compound & space group & method & enthalpy of formation [eV per atom] \\
\hline
V₃Ag₂ & #139 & PET-OMat-S (machine-learned potential) & 0.15 \\